Computed values

PET-OMat-S (machine-learned potential) gives TaW6Mo (#166) a C44 of 132.4 GPa, a ν_VRH of 0.306, a longitudinal sound velocity vl (polycrystalline) of 5.019 km/s, an isotropic aggregate VS of 2.655 km/s and an elastic-constant Debye temperature TD of 348.3 K.

DFT (PBEsol) predicts that CdCuZnTe3 (#44) ([010] axis strained uniaxially by -0.5%) has an atomic volume of 28.5 A^3/atom.

MACE-MPA-0 (machine-learned potential) gives ZrMoS2 (Pmm2) a B0 of 178 GPa.

DFT (PBE) predicts that In4P3As (#38) (under +4.5% shear between [100] and [001]) has a mean distance to the closest neighbouring atom of 2.581 Å, a shortest bond length from In to its first coordination sphere of 2.572 Å and a maximum first-shell In–neighbour separation r_max of 2.661 Å.

DFT (r2SCAN) gives InGa5N6 (#8) a calculated VBM–CBM gap of 1.62 eV.

DFT (r2SCAN) predicts that WMoS2Se2 (#187) has an effective mass of electrons of 0.50 m₀.

PET-OMat-S (machine-learned potential) predicts that NiSi2 (#225) has a frequency of the lowest Γ-point optical mode (negative values denote imaginary frequencies) of 292.0 cm^-1.

DFT (PBE) gives α-Al2S3 (+2% biaxial strain in (0001), no Poisson relaxation) an εs of 8.4.